{"formula": "monoclinic Ti3Al7(1 1 0)", "sg": "C2/m", "case": "slab thickness = 11.2 Å", "xc": "r2SCAN", "work function [eV]": 4.03}
{"formula": "In4GaTe5", "sg": "Immm", "case": "(010) surface, 12.3 Å film", "xc": "HSE06", "remark": "doubtful: it includes the strain energy of another functional's geometry", "surface formation energy [J/m2]": 0.14}
{"formula": "Ta5WRu4", "sg": "P4/mmm", "xc": "r2SCAN+SOC", "calculated band gap [eV]": 0.00}
{"formula": "β2-Na2UF6", "case": "neutral uranium on the sodium site, 27-atom supercell, referenced to the pure elements", "xc": "r2SCAN-L", "remark": "doubtful: it includes the strain energy of another functional's geometry", "formation enthalpy [eV]": -1.62}
{"formula": "LaAg4Al2", "sg": "I4/mmm", "case": "(100) surface, 10.4 Å film", "xc": "MACE-MPA-0 (machine-learned potential)", "surface formation energy [J/m2]": 0.89}
{"formula": "D022 vanadium trialuminide", "case": "tin substitutional on aluminum (site 2 of 2), on 1 of 27 sublattice sites", "xc": "r2SCAN+SOC", "substitution energy [eV]": 1.32}
{"formula": "tetragonal Hf2Zr2NbN5", "sg": "I4mm", "case": "phosphorus substitutional on nitrogen (next to 4 Hf and 2 Zr), on 1 of 25 sublattice sites", "xc": "r2SCAN+D3(BJ)", "density of electronic states g(E) within roughly 0.4 eV on either side of the Fermi level [states/eV per atom]": 0.302}
{"formula": "orthorhombic Mn4GaAl(1 0 0)", "sg": "Cmmm", "case": "slab thickness = 7.8 Å", "xc": "r2SCAN", "remark": "doubtful", "net magnetization [μB/atom]": 0.00}
{"formula": "cubic Ti4Ag4Cu4AlGa3", "sg": "P-43m", "xc": "r2SCAN", "density of electronic states g(E) within roughly 0.4 eV on either side of the Fermi level [states/eV per atom]": 0.501, "mixing enthalpy with respect to F-43m TiAgCuAl and F-43m TiAgCuGa [meV per atom]": -0.146}
{"formula": "tetragonal Li2MgGeTe4", "sg": "I-4", "case": "bromine substitutional on tellurium, on 1 of 16 sublattice sites", "xc": "HSE06", "calculated maximum bandgap in the neighbourhood of the Fermi energy [eV]": 0.914, "calculated occupied-unoccupied gap [eV]": 0.914, "net spin magnetization integrated over the cell [Bohr magnetons]": 1, "largest on-site spin moment [Bohr magnetons]": 0.261}
{"formula": "hexagonal ScPd6Ge2", "sg": "P-62m", "xc": "PET-OMAD-S (machine-learned potential)", "compression modulus [GPa]": 155}
{"formula": "avogadrite (KBF4)", "sg": "Pnma", "case": "(100) surface, 4.3 Å film", "xc": "r2SCAN", "ionization potential [eV]": 9.32}